r2SCAN+D3(BJ)-ATM predicts that the (001) facet of tetragonal ordered Ta0.2Nb0.8 in I4/m, no. 87 (4.9-Å-thick slab) has a DOS near E_F (about ±0.2 eV) of 0.838 states/eV per atom.

r²SCAN predicts that a K atom occupying a Sr lattice site in monoclinic Ba5Ca5Sr2 in C2/m, no. 12 (site fraction 1/6) has a DOS near E_F (about ±0.4 eV) of 1.391 states/eV per atom.

PBEsol+SOC gives monoclinic Co2Ni3Pt5 in C2/m, no. 12 a net magnetic moment μ of 0.74 μB/atom.

GGA-PBEsol predicts that CoPdNi2 in P-6m2 has a mean atomic volume of 11.7 Å³/atom.

PET-MAD-S 1.6 (machine-learned potential) predicts that a Pb atom occupying a Sn lattice site in trigonal Sn2Sr in P-3m1, no. 164 (site fraction 1/18) has a substitutional energy of 0.22 eV.

GGA-PBEsol predicts that a Sc atom occupying a Nb lattice site (next to 4 Nb and 4 Ti) in tetragonal Nb3Ti in P4/mmm, no. 123 (with 16.7% scandium) has a DOS near E_F (about ±0.4 eV) of 1.485 states/eV per atom.

HSE12s predicts that a thin film exposing the (110) face of Al3CuFe2 (roughly 8 Å in thickness, outermost Cu sites occupied by Ag) (remark: doubtful) has a work function of 4.49 eV.

HSEsol gives monoclinic Co2Lu4Sn5 in C2/m, no. 12 a mean atomic volume of 21.5 Å³/atom.

GGA-PBEsol gives cubic NbSnTiV in F-43m, no. 216 (remark: doubtful: the moment doesn't fit the electron count, so bands are partly filled on this k-mesh) a DOS near E_F (about ±0.4 eV) of 0.775 states/eV per atom, a spin polarization near E_F of -7.78 % and a largest on-site spin moment of 0.801 μB.

SOGGA gives trigonal ordered Mg0.5Cd0.25Hg0.25Te in P3m1, no. 156 a m_h* (harmonic average over directions) of 0.164 m₀.

r²SCAN predicts that the (010) facet of orthorhombic BiO8Sc2W in Cmmm, no. 65 (3.4-Å-thick slab) has a DOS near E_F (about ±0.2 eV) of 0.079 states/eV per atom.

HSE gives Li substituting for Pd (site 5 of 7) in Pd13Ag3 in Amm2 (1 in 26) a DOS near E_F (about ±0.4 eV) of 0.901 states/eV per atom.

HSE predicts that the (100) facet of tetragonal Ag2KPSe4 in I-42m, no. 121 (6.8-Å-thick slab) has a calculated E_gap of 2.22 eV.

GGA-PBEsol gives monoclinic ordered Cd0.75Mg0.125Zn0.125S in Pm, no. 6 a formation energy per atom of -0.73 eV per atom.

r2SCAN+D3(BJ) predicts that monoclinic Se8TaTiZr2 in P2/m, no. 10 has a bulk modulus B of 37 GPa.

PET-OMAD-S+D3(BJ) (machine-learned potential) gives Zr substituting for Sc in BaSc2Te4 in Cmcm (1 in 8) a substitutional energy of 1.07 eV.

MEAM (force field) gives orthorhombic Fe4MnNi in Amm2, no. 38 a bulk modulus B of 166 GPa.

HSE gives a thin film exposing the (010) face of CdMgTe3Zn (about 9 Å thick, orientation given in the ordered crystal's axes, with sulfur in place of the outermost tellurium) a calculated E_gap of 2.32 eV.

GGA-PBEsol gives trigonal Mo4Nb3W2 in P-3m1, no. 164 a modulus of rigidity (Hill average) of 111.8 GPa, a polycrystalline Young's modulus (Hill) of 293.2 GPa, a C11 of 405.5 GPa, a C12 of 174.4 GPa, a C13 of 202.4 GPa and a C33 of 361.6 GPa.

GGA-PBEsol predicts that BaScCuTe2Se in Cmc21 has a calculated E_gap of 0.18 eV.

GGA-PBEsol predicts that Pd6Cu2Ge in P-62m has a bulk modulus B of 186 GPa.

MACE-MPA-0 (machine-learned potential) gives a neutral vacancy on the Ge sublattice in orthorhombic CaCu2GaGe in Imm2, no. 44 (pure-element reservoirs, 25-atom supercell) a formation enthalpy of 1.28 eV.

DFT-LDA predicts that Ti4AuZnC2 in P-6m2 has a DOS near E_F (about ±0.2 eV) of 0.748 states/eV per atom.

r2SCAN+rVV10 predicts that a neutral Cu-on-Co antisite in CoNi3Cu4 in P4mm (32-atom cell, from the pure elements) (remark: doubtful: it includes the strain energy of another functional's geometry) has a formation enthalpy of -0.01 eV.

r²SCAN predicts that a Sn atom occupying a Si lattice site in orthorhombic BeN2Si (site fraction 1/8) has a lattice parameter along the a axis of 5.039 angstrom, a lattice constant b of 5.805 angstrom, a cell length c of 4.728 angstrom, an avg. dopant–NN distance (4 neighbors) of 2.001 angstrom and a volumetric strain based on volume per atom of 3.706 %.

vdW-DF2 gives a neutral Al vacancy (site 4 of 4) in SrAl6HfO12 in C2 (40-atom cell) a net spin magnetization integrated over the cell of 3 μB and a largest on-site spin moment of 0.392 μB.

GGA-PBEsol gives the (001) surface of MgCuP in P4/nmm (6.1 Å film) a surface energy γ of 0.84 J m-2.

r2SCAN+D3(BJ) predicts that the (110) surface of Pd2ZnIn in Fm-3m (11.1 Å film) has a work function of 4.60 eV.

HSE predicts that the (100) facet of tetragonal B2Co2Hf in I4/mmm, no. 139 (6.8-Å-thick slab) has a work function of 4.64 eV.

r2SCAN+rVV10 gives the (110) surface of LiTiFePt in F-43m (8.3 Å film) (remark: doubtful) a work function of 3.71 eV.

SCAN+rVV10 gives the (110) surface of WIr2Al in P4/mmm (6.0 Å film) (remark: doubtful: it includes the strain energy of another functional's geometry) a surface energy γ of 3.55 J m-2.

N12 predicts that tetragonal Ge2Pt2Y in P4/nmm, no. 129 has a DOS near E_F (about ±0.2 eV) of 0.533 states/eV per atom.